{"compound": "amorphous In2O3", "system": "O atom (bonded to 4 In at 2.13 to 2.28 Å) (the higher in coupling of 2 such), defect-free, quenched sample 7", "method": "r2SCAN", "remark": "such values missed their lab check; a learned potential made the glass", "C_Q(¹⁷O) [MHz]": 1.34, "asymmetry parameter of the nuclear quadrupole interaction": 0.57}
{"compound": "Ge (germanium)", "system": "(P_Ge–V_Ge) defect complex, at the measured lattice, charge -3, C3v symmetry, atom: the defect's P, with 3 Ge as neighbours", "method": "r2SCAN", "Einstein frequency along the stiffest axis (all other atoms fixed) [cm⁻¹]": 294, "ν̃_E (intermediate-stiffness axis, all other atoms fixed) [cm⁻¹]": 294, "lowest vibrational wavenumber from the single-atom partial Hessian (all other atoms frozen) [cm⁻¹]": 221}
{"compound": "surface-hydroxylated m-HfO₂(001) (7.6 OH_br/nm²)", "system": "Cl atom (bonded to Hf, and to Hf of the surface) of intact adsorbed HfCl4, adsorption density 0.95 nm⁻²", "method": "r²SCAN+rVV10", "remark": "partly dissociated, with a bond stretched by over 18%", "internuclear distance of the chlorine-hafnium bond [Å]": 2.73, "Cl–Hf(surf) bond length [Å]": 2.62, "Δz above the uppermost heavy atom of the adsorbate-free surface [Å]": 1.4}
{"compound": "monoclinic ZrO2", "space_group": "P21/c", "system": "Rh on Zr's site, charge -3, atom: Zr with 7 O at 2.07 to 2.32 Å and 1 Rh at 2.72 Å, 2.7 Å from the defect", "method": "HSE06 ΔSCF on r²SCAN geometries", "remark": "such values missed their lab check, which had only other elements", "Zr 3d XPS chemical shift relative to the defect-free host [eV]": -1.07}
{"compound": "V_O–N complex near the o-HfO₂(100)/a-SiO₂ interface", "system": "in o-HfO₂, 0.3 Å away from interface 1", "method": "HISS", "remark": "one site in one model; includes a wider rearrangement of the stack; not checked against measurements", "energy required to remove the N atom to a free neutral atom at fixed defect charge +2 [eV]": 1.66, "energy required to remove the N atom to a free neutral atom at fixed defect charge +1 [eV]": 4.24}
{"compound": "ZnO (zinc(II) oxide)", "system": "(Na_Zn–S_O) defect complex, most stable geometry for each charge state", "method": "HSE06", "remark": "not checked against measurements", "change in charged-state formation energy at E_F = VBM, q = +1, hydrostatic ΔV/V = -1.5% [meV]": 251, "change in charged-state formation energy at E_F = VBM, q = +1, hydrostatic ΔV/V = +1.5% [meV]": -259, "E_form(ε_biax = -2%) − E_form(ε_biax = 0), (001) plane, q = +1, E_F = E_V [meV]": 233, "E_form(ε_biax = +2%) − E_form(ε_biax = 0), (001) plane, q = +1, E_F = E_V [meV]": -333, "ΔE_form (-1% strain, uniaxial stress ∥ [100], q = +1, E_F at VBM, most stable orientation) [meV]": -15, "ΔE_form (+1% strain, uniaxial stress ∥ [100], q = +1, E_F at VBM, most stable orientation) [meV]": -72}
{"compound": "TaC (tantalum monocarbide)", "space_group": "Fm-3m", "system": "vacancy-assisted Ir migration, Ta-site substitutional–vacancy pair, vacancy also on the Ta site", "method": "r2SCAN", "QTAIM charge of Ir in the ground-state configuration [e]": 0.55, "magnetic moment of the iridium atom in the minimum-energy configuration [μ_B]": 0, "relaxation volume in the lowest-energy state [Å3]": -3.0, "shortest Ir–C interatomic distance in the most stable configuration [Å]": 2.19}
{"compound": "titanium aluminum nitride (TiAlN₂)", "space_group": "I4₁/amd", "system": "point defect Nb_Al, ordered alloy", "method": "optB86b-vdW on r²SCAN geometries", "remark": "not checked against measurements", "Nb impurity formation energy, referenced to bulk Nb and bulk Al [eV]": -0.28}
{"compound": "ZrN", "space_group": "Fm-3m", "system": "in biaxial tension in (111), equal strains in the plane, free along its normal", "method": "r2SCAN", "remark": "past the first instability in r2SCAN", "E_strain at 12% biaxial strain [meV atom⁻¹]": 422.7, "E_strain at 14% biaxial strain [meV atom⁻¹]": 553.9, "E_strain at 16% biaxial strain [meV atom⁻¹]": 693.9, "E_strain at 17.2% biaxial strain [meV atom⁻¹]": 782.2, "E_strain at 18% biaxial strain [meV atom⁻¹]": 837.3, "E_strain at 19% biaxial strain [meV atom⁻¹]": 906.8}
{"compound": "H₃PO₄-mediated Si–O bond scission in the SiO₂ model cluster SiF₃-OSi(OH)₃ in water", "system": "microsolvated by 2 extra waters, 1 mol/L etchant, associative route", "method": "ωB97M-V/SMD//B3LYP-D4", "remark": "this method missed its lab check; a lower path may exist", "ΔG‡(25 °C, largest rise from reactants or any earlier minimum) [kJ mol⁻¹]": 46.6, "lg(k/s⁻¹) per bond from Eyring theory at 25 °C and c(etchant) = 1 mol/L": 4.6, "common logarithm of the per-bond second-order rate constant k_2 in L mol⁻¹ s⁻¹ (Eyring theory, 25 °C, infinite dilution)": 4.6}
{"compound": "amorphous In-Ga-Zn oxide (In:Ga:Zn = 10:1:1)", "system": "O atom (bonded to 3 In; 3.57 Å from the defect) at interstitial H (charge +1; as a hydroxyl; nearest metals In at 2.8 Å, In at 2.9 Å, In at 2.9 Å, In at 3.0 Å and In at 3.0 Å)", "method": "HSE06 on r²SCAN geometries", "remark": "such values missed their lab check; a learned potential made the glass; includes a lasting rearrangement of the glass", "C_Q(¹⁷O) [MHz]": 5.17}
{"compound": "a single Ni adatom on Pt(111) under 3% of biaxial compression", "method": "PBEsol", "remark": "not checked against measurements", "surface migration energy by the hopping mechanism, easiest direction [eV]": 0.216}
{"compound": "β-Si3N4", "space_group": "P63/m", "system": "Nb on Si's site, charge -1, spin 1, about Cs symmetry, nucleus: Si with 4 N at 1.67 to 1.78 Å, 2.84 Å from the atom with the most spin", "method": "r²SCAN on HSE06 geometries", "∫(ρ↑ − ρ↓) dV over the atom's Voronoi cell [electrons]": 0.023}
{"compound": "amorphous InZnO_x (In/Zn = 5/1)", "system": "O atom (bonded to 3 In at 2.02 to 2.07 Å), defect-free, melt-quenched sample 3", "method": "r2SCAN", "remark": "such values missed their lab check; a learned potential made the glass", "C_Q(¹⁷O) [MHz]": 4.70, "asymmetry parameter of the nuclear quadrupole interaction": 0.37}
{"compound": "homogeneous gas-phase protolytic reaction between TaCl₅ and CH₃CH₂OH producing Ta(CH₃CH₂O)Cl₄ and HCl", "method": "ωB97M-V//ωB97X-D3(BJ)", "remark": "this method missed its lab check on transition metals' reaction enthalpies", "enthalpy change of the reaction at 298 K [kJ mol⁻¹]": -42.4, "Gibbs free energy of reaction at 100 °C and 1 bar [kJ mol⁻¹]": -39.3, "Gibbs free energy of reaction at 200 °C and 1 bar [kJ mol⁻¹]": -37.9, "Gibbs free energy of reaction at 300 °C and 1 bar [kJ mol⁻¹]": -36.4, "Gibbs free energy of reaction at 400 °C and 1 bar [kJ mol⁻¹]": -34.9}
{"compound": "amorphous Ga2O3", "system": "72 Ga atoms, defect-free, quenched sample 5", "method": "r2SCAN", "remark": "such values missed their lab check; a learned potential made the glass", "mean absolute ⁷¹Ga quadrupolar coupling constant C_Q over all sites [MHz]": 16.8, "magnitude of the ⁷¹Ga quadrupole coupling constant C_Q averaged over the 39 atoms with 4 O nearest neighbors [MHz]": 18.5, "magnitude of the ⁷¹Ga quadrupole coupling constant C_Q averaged over the 28 atoms with 5 O nearest neighbors [MHz]": 15.3, "magnitude of the ⁷¹Ga quadrupole coupling constant C_Q averaged over the 5 atoms with 6 O nearest neighbors [MHz]": 12.2}